Simulation summary

gas-phase dissociation IrMeF3⁻ → IrMeF2 + F⁻ by ωB97M-V//ωB97X-D3(BJ) (remark: not checked against measurements) → energy of dissociation at 0 K 3.22 eV
gas-phase dissociation Ag(CNMe)⁻ (in loosely held pieces) → Ag + CNMe⁻ (as loosely held pieces), CNMe: methyl isocyanide by ωB97M-V//ωB97X-D3(BJ) (remark: not checked against measurements) → energy of dissociation at 0 K 1.76 eV
gas-phase dissociation Si(SiMe3)F3⁺ → SiF3 + SiMe3⁺ by ωB97M-V//ωB97X-D3(BJ) (remark: not checked against measurements) → energy of dissociation at 0 K 0.43 eV
the gas-phase dissociation B(OH2)⁺ → B + H2O⁺ by ωB97M-V//ωB97X-D3(BJ) (remark: not checked against measurements) → energy of dissociation at 0 K 6.60 eV
gas-phase dissociation AlMe3(AsH3)⁺ → AlMe2(AsH3) + CH3⁺ by ωB97M-V//ωB97X-D3(BJ) (remark: not checked against measurements) → energy of dissociation at 0 K 5.18 eV
OH⁺ formation by elimination of neutral GaH(OH) from gas-phase GaH(OH)2⁺ by ωB97M-V//ωB97X-D3(BJ) (remark: not checked against measurements) → energy of dissociation at 0 K 6.87 eV
gas-phase fragmentation of the In(O)H⁻ anion to H⁻ and neutral InO by ωB97M-V//ωB97X-D3(BJ) (remark: not checked against measurements) → energy of dissociation at 0 K 2.55 eV
the gas-phase dissociation C2HF5⁻ (much stretched) → C2F5⁻ + H, parent molecule: pentafluoroethane by ωB97M-V//ωB97X-D3(BJ) (remark: not checked against measurements; the ion is at best metastable) → energy of dissociation at 0 K 1.61 eV